crystal, case, functional, remark, energy of the transition state relative to the neutral dangling bond alone and H2S in the gas [eV]
"Si dangling bond (backed by one Ge, one O and one Si) near the interface of HfO2/SiO2 on Si0.75Ge0.25(001) strained to Si", "0.6 Å into the Si0.75Ge0.25 from interface 1, the upper (001) face of Si0.75Ge0.25 against SiO2, total charge 0, reaction: Si• + H2S → Si-SH + H", r2SCAN+rVV10, "one path at one site in one model; the released atom ends up bonded, not free; more than one step, with one saddle converged; not checked against measurements", 0.67